crystal  symmetry  case  functional  remark  surface energy γ [J/m^2]
CaMgGe  Pnma  (100) surface, 11.1 Å film  r²SCAN  -  0.9
Pd₂CuAl₃(101) slab  P4/mmm, tetragonal  8.6 Å thick layer  r²SCAN  -  1.8
Ni₃Cu(100) slab  Imm2, orthorhombic  7.4 Å thick layer  EAM (force field)  -  3.1
Mg₂PdAl(11-20) slab  P6₃/mmc, hexagonal  10.9 Å thick layer  GGA-PBEsol  -  1.2
AuCu  Pm-3m  (110) surface, 6.5 Å film  rev-vdW-DF2  doubtful: it includes the strain energy of another functional's geometry  1.3
TbScGe(100) slab  I4/mmm, tetragonal  8.4 Å thick layer  GGA-PBEsol  -  1.3
Ba₃In₂Ge₂(100) slab  Immm, orthorhombic  8.9 Å thick layer  GGA-PBEsol  -  0.7
Mn₂ZnC(11-20) slab  R3m, rhombohedral  8.4 Å thick layer  r²SCAN  doubtful  1.9
YRhBi₂(100) slab  P4/nmm, tetragonal  4.5 Å thick layer  HSE  doubtful: it includes the strain energy of another functional's geometry  0.5
Pb₄AsI₅(100) slab  C2/m, monoclinic  9.6 Å thick layer  HISS+SOC  doubtful: it includes the strain energy of another functional's geometry  0.0
HfTi₃C₂As₂(11-20) slab  P3m1, trigonal  4.8 Å thick layer  PET-MAD-S 1.6 (machine-learned potential)  -  2.4
Ti4SnN2O  P-6m2  (11-20) surface, 7.6 Å film  HSE  doubtful: it includes the strain energy of another functional's geometry  1.7
Y6MoSb2  P-62m  (10-10) surface, 7.0 Å film  PET-MAD-S 1.6 (machine-learned potential)  -  1.0
CoNiAs(110) slab  F-43m, cubic  9.5 Å thick layer  LDA  doubtful: it includes the strain energy of another functional's geometry  1.7
Sn₂Ge₃C(11-20) slab  P3m1, trigonal  7.9 Å thick layer  optB88-vdW  doubtful: it includes the strain energy of another functional's geometry  0.7
MgScIr2Ga2  P-3m1  (11-20) surface, 4.3 Å film  r²SCAN  -  1.6
Ba₄Sr₄Ca₅(101) slab  I4/m, tetragonal  5.5 Å thick layer  HSE  doubtful: it includes the strain energy of another functional's geometry  0.4
PdCo3SiGe3  Cm  (010) surface, 7.1 Å film  GGA-PBEsol  -  1.5
NiCuAl₂(110) slab  Fm-3m, cubic  4.1 Å thick layer  HISS  doubtful: it includes the strain energy of another functional's geometry  1.5
HfZrCoAs(100) slab  P2₁/m, monoclinic  9.9 Å thick layer  r²SCAN  -  1.6
RhPd₅(101) slab  P4/mmm, tetragonal  10.6 Å thick layer  SevenNet-l3i5 (machine-learned potential)  -  1.2
Hf₆Zn₇(10-11) slab  R-3m, rhombohedral  13.3 Å thick layer  vdW-DF2  doubtful: it includes the strain energy of another functional's geometry  1.7
Pd₂Au₈Ag(110) slab  C2/m, monoclinic  7.8 Å thick layer  rev-vdW-DF2  doubtful: it includes the strain energy of another functional's geometry  1.4
Nb₈Ni(110) slab  I4/mmm, tetragonal  20.3 Å thick layer  GGA-PBEsol  -  2.6